Simulation summary

Q: What does TASK give for a (100)-oriented CsCdInP₂ surface in C2/m (20.5 Å film)?
A: The EA is 1.82 eV.

Q: What does HSE06 give for a neutral N vacancy in Ca2PtAuN in P4/mmm (30-atom cell)?
A: The density of states N(E) averaged over approximately EF ± 0.4 eV is 0.334 states/eV per atom.

Q: What does rVV10 give for Fe replacing Mo (Fe_Mo) (next to 4 S and 2 Se) in Mo₃VS₄Se₄ in Imm2 (1 in 6)?
A: The substitution energy E_sub is 1.18 eV.

Task: estimate the r²SCAN+SOC result for neutral S on the Sn site (SSn) in WTiSn₂S₈ in C2/m (24-atom cell, from the pure elements) (remark: doubtful: it includes the strain energy of another functional's geometry).
Answer: ΔEf 2.65 eV

Task: estimate the HSE06 result for a (100)-oriented CuBiSF₂ surface in Cmcm (3.8 Å film).
Answer: surface energy per unit area 0.13 J/m2

Task: estimate the HSE06 result for Sc2Co3Ga in P63/mmc.
Answer: density of states N(E) averaged over approximately EF ± 0.4 eV 0.363 states/eV per atom, spin polarisation of the electronic states near the Fermi level -22.07 % and largest on-site spin moment 1.930 Bohr magnetons

Q: What does HSE06+D3(BJ) give for a neutral missing Te atom (VTe) in ZrPtSe₂Te₂ in P-3m1 (24-atom cell, from the pure elements) (remark: doubtful: it includes the strain energy of another functional's geometry)?
A: The ΔEf is 2.29 eV.

Task: estimate the PBEsol result for a neutral missing Nb atom (VNb) in MgNbGa₂ in P4/mmm (32-atom cell, from the pure elements).
Answer: ΔEf -0.26 eV

Q: What does PBEsol give for the (10-10) surface of Y3Cu2In3 in P-62m (12.9 Å film)?
A: The surface energy per unit area is 1.45 J/m2.

Task: estimate the HSE06 result for a (100)-oriented Ir₂CuO₆ surface in P4₂/mnm (6.7 Å film).
Answer: work function φ 6.97 eV

Task: estimate the TASK result for the (110) surface of RbSiH3 in P21/m (14.0 Å film).
Answer: EA 0.74 eV

Task: estimate the PET-MAD-S 1.6 (machine-learned potential) result for Bi substituting for Po in ThOPo in P4/nmm (1 in 8).
Answer: substitution energy E_sub 1.70 eV

Q: What does HSE06 give for Na replacing Rb (NaRb) in RbH₂SeI in Pmma (1 in 8)?
A: The calculated maximum gap around the Fermi energy is 4.479 eV and the calculated energy gap between occupied and unoccupied states is 4.479 eV.

Q: What does HSE06 give for a (001)-oriented ordered RhAs₀.₅Sb₀.₅ surface in P2₁/c (11.5 Å film)?
A: The density of states N(E) averaged over approximately EF ± 0.2 eV is 0.418 states/eV per atom.

Task: estimate the optB88-vdW result for neutral Ti on the Al site (TiAl) (site 2 of 2) in Ti₃TaAl₄ in C2/m (32-atom cell).
Answer: density of states N(E) averaged over approximately EF ± 0.4 eV 0.800 states/eV per atom

Q: What does vdW-DF-C09 give for a (110)-oriented BaMgGe surface in P2₁3 (5.1 Å film)?
A: The EA is 1.23 eV.